intermetallic Cr6PdGa [Pm-3, No. 200] by LAK (remark: doubtful: it includes the strain energy of another functional's geometry) => formation energy 0.6 eV/atom
Ge5Si4C3 [Pm, No. 6] by HSE06 (remark: doubtful: it includes the strain energy of another functional's geometry) => formation energy 0.4 eV/atom
intermetallic LuYIn6 [P4/mmm, No. 123] by r2SCAN => formation energy -0.5 eV/atom
intermetallic Ta3Mo4 [I4mm, No. 107] by LDA (remark: doubtful: it includes the strain energy of another functional's geometry) => formation energy -0.1 eV/atom
Ni5GeS2 [I4/mmm, No. 139] by MACE-MPA-0 (machine-learned potential) (remark: doubtful: it includes the strain energy of another functional's geometry) => formation energy -0.4 eV/atom
NaInAsH [P6_3mc, No. 186] by MACE-MPA-0 (machine-learned potential) => formation energy -0.3 eV/atom
CuNCO [Cmcm, No. 63] by TPSS (remark: doubtful: it includes the strain energy of another functional's geometry) => formation energy 0.4 eV/atom
potassium tin telluride KSnTe2 [I4/mcm, No. 140] by vdW-DF-cx => formation energy -0.6 eV/atom
Ga2Al4N3As3 [P3m1] by PET-OMAD-S (machine-learned potential) => formation energy -0.4 eV/atom
barium nickel platinum selenide Ba2NiPtSe6 [P-3m1, No. 164] by PBEsol => formation energy -0.9 eV/atom
intermetallic Ru2In3Pb [Pmna, No. 53] by HSE06 (remark: doubtful: it includes the strain energy of another functional's geometry) => formation energy 0.0 eV/atom
HfTaV2Ge2 [P4mm] by LAK => formation energy -0.5 eV/atom
La2PdZnO6 [R-3] by SCAN+rVV10 => formation energy -2.6 eV/atom
Tl2MgFCl3 [Immm, No. 71] by vdW-DF2 => formation energy -2.2 eV/atom
InGa2BP4 [P-4m2, No. 115] by r2SCAN => formation energy -0.3 eV/atom
intermetallic Hf3Fe4Ga [R-3m, No. 166] by MACE-MPA-0 (machine-learned potential) => formation energy -0.3 eV/atom
tungsten cobalt gallium sulfide W4CoGaS8 [F-43m, No. 216] by MACE-MPA-0 (machine-learned potential) => formation energy -0.5 eV/atom
scandium tungsten oxide Sc6WO12 [R-3, No. 148] by PBEsol => formation energy -3.4 eV/atom; vs expt.: formation enthalpy -6577.2 kJ/mol
ZnCdSi2As4 [I-4] by MACE-MPA-0 (machine-learned potential) => formation energy -0.2 eV/atom
Al4CN2Se [I-42m, No. 121] by RPA@r²SCAN => formation energy -0.9 eV/atom
PbSn4ZnSe6 [P2/m] by r2SCAN => formation energy -0.4 eV/atom
intermetallic BaRu2Ga5 [Immm, No. 71] by r2SCAN => formation energy -0.4 eV/atom
potassium indium yttrium iodide K2InYI6 [R3, No. 146] by r2SCAN => formation energy -1.6 eV/atom
Cs2Rb2KCuBi2 [R-3m, No. 166] by MACE-MPA-0 (machine-learned potential) => formation energy -0.3 eV/atom